Simulation summary

| Crystal | Symmetry | Functional | Remark | Na2Cd2PSb–Na2Cd2PBi mixing energy (R3m endmembers as reference) [meV atom⁻¹] |
|---|---|---|---|---|
| Na4Cd4P2BiSb | #6 | HSE06 hybrid DFT | doubtful: it includes the strain energy of another functional's geometry | 2.320 |